First-principles data

When InAlS3 (Cc) is calculated with r2SCAN meta-GGA, the V/N is 25 Å³/atom.